First-principles data

Task: estimate the TM result for hexagonal Zr2Hf (#191).
Answer: mean density of states in a window of roughly ±0.2 eV centred on E_F 0.753 states/eV per atom and average Fermi velocity 3.590 10⁵ m/s

Q: What does r2SCAN-L give for cubic Pd2HfMg (#225) (+1% isotropic strain within the (111) plane)?
A: The mean density of states in a window of roughly ±0.2 eV centred on E_F is 0.587 states/eV per atom, the average Fermi velocity is 5.988 10⁵ m/s, the E_strain is 2.038 meV/atom and the mean biaxial stress (tension positive) is 2.013 GPa.

Q: What does SCAN give for VSe (P63/mmc) (-1% uniaxial strain along [0001]) (remark: not the ground state)?
A: The mean density of states in a window of roughly ±0.2 eV centred on E_F is 0.060 states/eV per atom, the spin polarization near E_F is 25.99 % and the largest single-site spin moment (m_max) is 2.646 μB.

Q: What does hybrid DFT (HSE06) give for RuAuO3 (Pmmm)?
A: The mean density of states in a window of roughly ±0.2 eV centred on E_F is 0.134 states/eV per atom.

Q: What does HSE03 give for orthorhombic TiHfC (#31)?
A: The mean density of states in a window of roughly ±0.2 eV centred on E_F is 0.468 states/eV per atom.

Q: What does DFT-PBEsol give for orthorhombic Ga2Ni2RuCuTa2 (#21) (keeping the V2CuRuNi2Ga2 lattice)?
A: The mean density of states in a window of roughly ±0.2 eV centred on E_F is 0.477 states/eV per atom.

Q: What does DFT-PBEsol give for hexagonal CuPtBa2Sb2 (#187)?
A: The mean density of states in a window of roughly ±0.2 eV centred on E_F is 0.456 states/eV per atom, the Hill-averaged shear modulus G_H is 27.72 GPa, the VRH-averaged elastic modulus E is 71.70 GPa, the elastic stiffness constant C11 is 116.0 GPa, the elastic stiffness constant C12 is 64.74 GPa and the elastic stiffness constant C13 is 28.60 GPa.

Task: estimate the HISS+SOC result for rhombohedral LuBaTe2 (#166).
Answer: mean density of states in a window of roughly ±0.2 eV centred on E_F 0.399 states/eV per atom and average Fermi velocity 6.361 10⁵ m/s